Computed values

We ran r2SCAN on a sheet of TaWTe4 and found that its work function is 4.99 eV.

In experiments on Ba0.5Sr0.5TiO3 (alloy, Pm-3m), the optical gap is 3.96 eV (film). When BaSrTi2O6 (P4mm) (+2.4% uniaxial strain along [100], other dimensions held) is calculated with RPBE, the calculated band gap is 1.75 eV.